- ordered InAl0.5Ga0.5O3 [R3], neutral interstitial O (O_i), supercell of 40 atoms: GGA-PBEsol largest atomic shift in the host crystal 0.565 Å
- CoPd [Pmmn], (100) face, 5.3-Å-thick slab: GGA-PBEsol mean nearest-neighbor separation 2.414 Å, separation of the film's two opposite outermost atomic planes 4.022 Å, minimum nearest-neighbour distance 2.357 Å